DFT results

## Ag₂CdSiS₂Se₂ (C2)
r2SCAN+D3(BJ)-ATM results
calculated widest band gap in the vicinity of the Fermi level: 1.145 eV
calculated occupied-unoccupied gap: 1.145 eV

## Al₈P₂As₃Sb₃ (Cm)
HSE results
calculated widest band gap in the vicinity of the Fermi level: 1.451 eV
calculated occupied-unoccupied gap: 1.451 eV

## MgCd₅Te₆ (P2), Sb_Te defect (next to 4 Cd), 1 in every 12 substituted
HSE results
calculated widest band gap in the vicinity of the Fermi level: 1.478 eV
calculated occupied-unoccupied gap: 0.000 eV

## chalcopyrite zinc silicon arsenide, W_Zn defect, 1 in every 10 substituted
optB86b-vdW results
calculated widest band gap in the vicinity of the Fermi level: 0.466 eV
calculated occupied-unoccupied gap: 0.466 eV
experiment: undoped ZnSiAs2 (chalcopyrite, I-42d): band gap = 1.7 eV (300 K, direct)

## Y₃NO₃ (R3̄m), V_Y[0] defect (next to 2 N and 4 O), supercell size: 28 atoms
DSH results
remark: doubtful: the moment doesn't fit the electron count, so bands are partly filled on this k-mesh
calculated widest band gap in the vicinity of the Fermi level: 1.317 eV
calculated occupied-unoccupied gap: 0.000 eV
net magnetic moment of the simulation cell (spin only): 2 μ_B
largest on-site spin moment: 0.797 μ_B

## Ba₃CaSe₄ (Cmmm), Sb_Se defect (next to 5 Ba and 1 Ca), 1 in every 16 substituted
PBEsol0 results
remark: doubtful
calculated widest band gap in the vicinity of the Fermi level: 1.252 eV

## In₄Al₃P₂As₅ (P1), Si_As defect (site 2 of 5), 1 in every 10 substituted
HSE results
calculated widest band gap in the vicinity of the Fermi level: 1.177 eV
calculated occupied-unoccupied gap: 0.000 eV

## 15R-zinc sulfide, Au_Zn defect (site 4 of 5), 1 in every 15 substituted
HSE results
remark: doubtful: a missing or small moment may come from starting with too little spin, or none
calculated widest band gap in the vicinity of the Fermi level: 2.639 eV
calculated occupied-unoccupied gap: 0.000 eV
experiment: ZnS (sphalerite, F-43m): band gap = 3.8 eV (p-type)

## MgAl10O16 (R3m)
r2SCANh results
calculated widest band gap in the vicinity of the Fermi level: 6.464 eV
calculated occupied-unoccupied gap: 6.464 eV

## BaAl₄S₇ (Pmn2₁), As_S defect (site 3 of 4), 1 in every 14 substituted
r²SCAN results
remark: doubtful
calculated widest band gap in the vicinity of the Fermi level: 1.697 eV

## KSr2InBr6 (R3), I substituting for Br (site 1 of 2), 1 in 18
r²SCAN results
calculated widest band gap in the vicinity of the Fermi level: 3.900 eV
calculated occupied-unoccupied gap: 3.900 eV

## SnGe₅Si₂ (I4̄), Pb_Sn defect, 1 in every 5 substituted
HSE results
calculated widest band gap in the vicinity of the Fermi level: 0.751 eV
calculated occupied-unoccupied gap: 0.751 eV

## Ba₂Se₃ (I4₁md)
r2SCAN0 results
calculated widest band gap in the vicinity of the Fermi level: 2.448 eV
calculated occupied-unoccupied gap: 2.448 eV

## Cd₅ZnS₂Se₄ (Cm)
HSE results
calculated widest band gap in the vicinity of the Fermi level: 1.772 eV
calculated occupied-unoccupied gap: 1.772 eV

## Zn8SSe7 (P3m1), neutral Zn vacancy (site 1 of 8), 48-atom cell
HSE results
remark: doubtful: the moment doesn't fit the electron count, so bands are partly filled on this k-mesh
calculated widest band gap in the vicinity of the Fermi level: 1.796 eV
calculated occupied-unoccupied gap: 0.000 eV
net magnetic moment of the simulation cell (spin only): 0.503 μ_B
largest on-site spin moment: 0.098 μ_B

## Pb3SnSSe3 (P1)
rVV10 results
calculated widest band gap in the vicinity of the Fermi level: 0.255 eV
calculated occupied-unoccupied gap: 0.255 eV